crystal & theory & remark & rate per path of exchange with a surface atom (25 °C) [s⁻¹] & rate per path of exchange with a surface atom (100 °C) [s⁻¹] & rate per path of exchange with a surface atom (250 °C) [s⁻¹] & rate per path of exchange with a surface atom (400 °C) [s⁻¹] \\
\hline
a single Mo adatom on Ru(0001) with Sn in a quarter of its top layer & transition-state theory on r2SCAN+rVV10 with PBEsol's prefactor & not checked against measurements; the slab's magnetism may be an artefact; the added element's arrangement is assumed; the prefactor is assumed, and may be tenfold off & 6.5e-20 & 1.5e-13 & 2.7e-06 & 0.029 \\
one Cu adatom on Cu(100) with substitutional Ti at x = 0.25 in the first atomic layer & transition-state theory on r2SCAN+rVV10 with PBEsol's prefactor & not checked against measurements; the added element's arrangement is assumed; the prefactor is assumed, and may be tenfold off & 1.2e+08 & 1e+09 & 1.2e+10 & 4.6e+10 \\
single Mo adatom on a pseudomorphic Ag overlayer two atomic layers thick on Mo(110) & transition-state theory on r2SCAN+rVV10 & not checked against measurements; a lower route may have been missed; the added element's arrangement is assumed; the prefactor is assumed, and may be tenfold off & 0.027 & 17 & 26000 & 1.5e+06 \\
a single Mo adatom on W(110) with Mg in a quarter of its top layer & transition-state theory on PBEsol with r2SCAN+rVV10's prefactor & not checked against measurements; the added element's arrangement is assumed; the prefactor is assumed, and may be tenfold off & 1.9e-25 & 7.9e-18 & 3.9e-09 & 0.00025 \\